Calculated properties

| formula | symmetry | method | atomic volume [Å³/atom] |
|---|---|---|---|
| tetragonal NbP | I4$_{1}$md, No. 109 | PBEsol | 15.5 |
| Ge5C3 | P-43m | revPBE | 15.0 |